Calculated properties

Formula  Symmetry  Case  Method  Remark  Highest zone-center phonon frequency [cm⁻¹]
ordered Sn0.125Ge0.125Si0.75  R3m, rhombohedral  -  r2SCAN  without LO-TO splitting  482
Au2NiAg  F-43m, cubic  -  PBEsol  without LO-TO splitting  181
L10 VIr  P4/mmm, tetragonal  -  PET-OMat-S (machine-learned potential)  without LO-TO splitting  227
ordered Ga0.5Al0.5N  R3m, rhombohedral  +2% biaxial strain in the (11-20) plane  PET-MAD-S 1.6 (machine-learned potential)  without LO-TO splitting  689
L12-ordered NiPd3  -  -  EAM (force field)  without LO-TO splitting  228
Mo3SnS4Se4  Pmm2  -  GFN1-xTB (tight binding)  doubtful: it relaxed to a cell whose proportions differ from the given one's by over 8%; without LO-TO splitting  362
Ba2ScTaO6  P4/mmm, tetragonal  -  PBE  without LO-TO splitting  722
beta-tin nitride  P63/m, hexagonal  -  MACE-MPA-0 (machine-learned potential)  without LO-TO splitting  705